The (10-11) surface of Nb2O3 in R-3 (12.5 Å film) was studied in N12-SX, where its E_vac − E_CBM equals 3.66 eV.

Within HISS+SOC, the (001) surface of wolframite-type gallium orthoniobate (9.9 Å thick film) is found to have an E_vac − E_CBM of 3.65 eV.

The (11-20) surface of BaV2F6 in P-31m (11.0 Å thick film) was studied in DFT (r2SCAN) (remark: not the ground state), where its E_vac − E_CBM equals 2.07 eV.

The (010) surface of Cs2PdTe2 in Immm (8.2 Å thick film) was studied in DFT (PBEsol), where its E_vac − E_CBM equals 2.82 eV.